First-principles data

Compound, Space group, Theory, Remark, Result
Ir3Ge7, Im-3m, DFT-r2SCAN, -, C11 292 GPa; C12 98.8 GPa; C44 104 GPa
La4Ni3Ge, Pmm2, DFT-r2SCAN, -, C11 82.2 GPa; C12 42.4 GPa; C13 62.6 GPa; C22 92.6 GPa; C23 38.0 GPa; C33 75.8 GPa
La8Ag2Al, C2/m, DFT-r2SCAN, -, N(E_F) 0.98 per eV per atom
Y2Sc3Pd2, C2/m, DFT-r2SCAN, -, partial DOS of Y 4d states at E_F per eV and Y atom 1.16; partial DOS of Sc 3d states at E_F per eV and Sc atom 0.88; partial DOS of Pd 4d states at E_F per eV and Pd atom 0.10
Th(HSO4)2(SO4), P-1, DFT-r2SCAN, -, density of states effective mass for electrons 25 m_0; effective density of states in the conduction band at room temperature 3.2e+21 per cm³; energy of the next conduction band above the lowest one 0.00 eV; hole effective mass m_p* 20 m_0; hole density-of-states effective mass 15 m_0; valence band effective density of states N_v at room temperature 1.5e+21 per cm³
Mg2AgAu3, C2/m, DFT-r2SCAN, -, N(E_F) including spin-orbit coupling 0.25 per eV per atom
BaAg2SnTe3S, P1, r2SCAN+rVV10 shifted to the HSE06 gap, -, theoretical absorption onset relative to the band gap 0.71 eV; photon energy at which the direct absorption coefficient reaches 10 μm⁻¹ 2.01 eV; coefficient of direct absorption for 589 nm light 12 per μm; theoretical maximum power conversion efficiency of a 0.5 μm thick solar cell from direct absorption 17.7 %
CaYPdZn, Amm2, DFT-r2SCAN, -, partial DOS of Ca 3d states at E_F per eV and Ca atom 0.50; partial DOS of Y 4d states at E_F per eV and Y atom 1.01; partial DOS of Pd 4d states at E_F per eV and Pd atom 0.092; partial DOS of Zn 3d states at E_F per eV and Zn atom 0.008
Ti2WFe, P4/mmm, DFT-r2SCAN, -, real part ε_1 of the complex permittivity for 633 nm light -1.4; dielectric loss factor ε″ at 633 nm wavelength 18
KTlBa2F8, P2/m, DFT-r2SCAN, -, cell volume per atom 18.1 Å³ per atom
Sr9CaSi6, I4/m, DFT-r2SCAN, "metallic, and in good metals electrons carry most of the heat", Pugh ratio (K/G) 1.41; longitudinal speed of sound 4.57 km s⁻¹; sound velocity v_T (shear mode) 2.76 km s⁻¹; average sound velocity 3.05 km s⁻¹; θ_Debye 286 K; minimum lattice thermal conductivity κ_min 0.56 W m-1 K-1
Y2OTe2, Ibam, r2SCAN+rVV10, -, principal component of the electric field gradient at the tellurium site 3.57 ×10²¹ V/m²; asymmetry parameter of the electric field gradient at Te 0.01
Zr2RhAu3, P4mm, DFT-r2SCAN, -, "mean ε2 over 800–2500 nm (interband only, no Drude term) 17"
Ca3Ag2In7, R-3m, DFT-r2SCAN, -, L* value 84; CIELAB red-green coordinate a* 1; color parameter b* 2; C*_ab 2
Tl2Cd3PuF12, R-3m, r2SCAN+U, -, theoretical VBM–CBM gap 2.19 eV
Ba3Au8Bi3, C2/m, r2SCAN+rVV10, -, theoretical band gap including spin-orbit coupling 0.00 eV